Q: What does RPBE give for O at a vacancy of Os near Os on Al's site in tetragonal Al3Os2 (I4/mmm) (replacing one 2a Al atom) (remark: not checked against measurements; it's magnetic in only some functionals)?
A: The formation energy referenced to interstitial O beside a vacancy on the 2an Al site is -2.56 eV.